Compound, Symmetry, Theory, ΔEf [eV atom⁻¹]
Hf2GaAl6, "C2/m, #12", r²SCAN, -0.3